Simulation summary

## Hf at the coincidence interface of Mo(110) with Ta-terminated WC-type TaN(0001), most stable site, one solute atom per 1.05 nm², matched at 15:14 surface cells, rotated by 0.4°, TaN strained by 1.4% and -0.7%
r2SCAN meta-GGA results
remark: an idealized interface, with no sites tried inside the TaN
distance from the Hf solute to the nearest Mo atom: 2.72 Å
Bader charge of the Hf solute: 1.19 e
μ<sub>Hirshfeld</sub>(Hf solute): 0.00 Bohr magnetons
hafnium solute atomic volume from Voronoi analysis: 16.4 Å³